formula, system, functional, remark, result
hydroxylated anatase TiO₂(001) surface (4.7 terminal OH/nm²), "P atom (bonded to 3 O and C) of intact adsorbed BuPO3H2, surface coverage 0.78 nm⁻²", r²SCAN on r²SCAN+rVV10 geometries, the real surface's full reconstruction is left out, "ground-state partial charge on P from Bader analysis 3.52 e; P Bader charge (core-hole state, incl. hole charge) 2.81 e; adsorbate's uptake of Bader electrons in response to core ionisation (overstates the charge transfer) 0.19"
"hydroxylated α-Al2O3(0001), with 15.3 bridging OH per nm²", "band of the Hf-O stretch of O bonded to two Al and Hf (mixed with the Al-O stretch of O bonded to two Al and Hf; one mode per cell) at the reacting site after the step O-H* + HfCl4 → O-HfCl3* + HCl, 1.4 nm² cell", PBEsol, "not checked against measurements; the product may have lower forms; rough, from few k-points", in-plane IR intensity per cell (x + y) 370 km/mol
reaction MoCp(CO)2(NO)* → MoCp(CO)2* + NO* on Mo(111), -, rev-vdW-DF2, "this method missed its lab check; an adsorbate's ring lies on the surface, and has nearly left its metal; it probably has a faster way to split", "ETS − EIS, with the adsorbed reactant as initial state 0.07 eV"
ZB indium phosphide, "N_P-Be_In, charge +2, Cs symmetry, local vibrational mode: the 7th highest of 9 found about its light atoms, in a phonon gap", r2SCAN, -, fraction of the mode's kinetic energy on a nearby In atom (smaller contribution of 2 such atoms) 0.03